Simulation summary

formula & symmetry & method & intrinsic resistivity at 300 K [μΩ·cm] & observed \\
\hline
Hf2V3Ir & R-3m & r2SCAN & 18 & - \\
NbSn$_2$ & No. 70 & r2SCAN & 130 & - \\
YPt$_4$Au & No. 216 & r2SCAN & 25 & - \\
rock-salt thorium monoarsenide & - & PBEsol+SOC & 15 & - \\
LaCoAl$_4$ & No. 51 & r2SCAN & 60 & - \\
Sc$_3$AlO & No. 221 & r2SCAN & 31 & - \\
ordered NiGe$_{0.5}$Si$_{0.5}$ & No. 11 & r2SCAN & 10 & - \\
CaBe2Ge2-type SmNi2As2 & - & r2SCAN & 30 & - \\
SrRh$_6$SiAs$_3$ & No. 187 & r2SCAN & 33 & - \\
Sc$_2$In$_2$N & No. 166 & r2SCAN & 22 & - \\
Fe$_7$Co & No. 229 & PBEsol & 8 & - \\
CsCl-type TmCd & Pm-3m & r2SCAN & 21 & - \\
BaPtP & P213 & r2SCAN & 140 & - \\
V7Ge & Pm-3 & r2SCAN & 91 & - \\
B2 ScIr & - & PBEsol+SOC & 5 & - \\
FeB-type titanium monosilicide & - & r2SCAN & 21 & resistivity = 63 μΩ cm (298 K) \\